thermal ALD of MoSi2 films on a (10-11)-oriented, Si-terminated hexagonal MoSi2 substrate by successive exposures to Mo(PF3)6 and SiH2I2, doses: 10 Pa for 2 s then 100 Pa for 10 s, with 5 s purges
functional: a mean-field microkinetic model on optB88-vdW//rev-vdW-DF2 (worse than guessing on published processes)
remark: this model missed its lab check; saturation is unsure, as dense layers rebuild the surface; no growth of MoSi2; that may be false, as this functional puts deposition too far uphill
net number of Mo atoms deposited per unit area per cycle at 100 °C: 0.00 atoms/nm²
net number of Si atoms deposited per unit area per cycle at 100 °C: 0.00 atoms/nm²
net number of Mo atoms deposited per unit area per cycle at 200 °C: 0.00 atoms/nm²
net number of Si atoms deposited per unit area per cycle at 200 °C: 0.00 atoms/nm²
net number of Mo atoms deposited per unit area per cycle at 300 °C: 0.00 atoms/nm²
net number of Si atoms deposited per unit area per cycle at 300 °C: 0.00 atoms/nm²

thermal atomic layer deposition of Mo5Si3 from MoCl5 followed by SiH3N(CH3)2 on the Si-terminated Mo5Si3(110) surface, doses: 10 Pa for 2 s then 100 Pa for 10 s, with 5 s purges
functional: a mean-field microkinetic model on optB88-vdW//rev-vdW-DF2 (worse than guessing on published processes)
remark: this model missed its lab check; some by-products' volatility is assumed; saturation is unsure, as dense layers rebuild the surface; no growth of Mo5Si3, with solid C favoured; that may be false, as this functional puts deposition too far uphill; the amount may depend on the film's assumed reach
net number of Mo atoms deposited per unit area per cycle at 300 °C: 0.00 atoms/nm²
net number of Si atoms deposited per unit area per cycle at 300 °C: 0.00 atoms/nm²
net number of Mo atoms deposited per unit area per cycle at 400 °C: 0.00 atoms/nm²
net number of Si atoms deposited per unit area per cycle at 400 °C: 0.00 atoms/nm²